First-principles data

* intermetallic SrCa2Pd2 (P4/mbm, no. 127), neutral strontium vacancy defect, supercell size: 30 atoms, reference: pure elements: r²SCAN formation energy 1.30 eV